First-principles data

When one Ru atom on free-standing graphene with a divacancy is calculated with rev-vdW-DF2 on r2SCAN+rVV10 geometries (remark: the same calculation in r2SCAN+rVV10 missed its lab check), the maximum binding energy over all sites, relative to the free atom (positive = bound) is 7.84 eV, the energy at the top of the pass-through barrier, relative to the atom far from the sheet is -6.39 eV, the lowest-energy-site energy with respect to an adatom on the pristine monolayer is -6.01 eV and the ΔE_TS for passing through the sheet (ref. adatom on pristine sheet) is -4.57 eV.
When tetragonal P42/nmc ZrO2 with Sr substituting 3.12% of the cation sites and charge-compensating vacancies on 1.56% of the O sites (coherent with the (001) plane of the polar phase at +1% biaxial strain, in its own most stable orientation, one SQS supercell (Zr31SrO63)) is calculated with LDA (remark: not checked against measurements; the tetragonal cell is distorted, and is tetragonal only on average), the mean high-frequency relative permittivity is 5.41.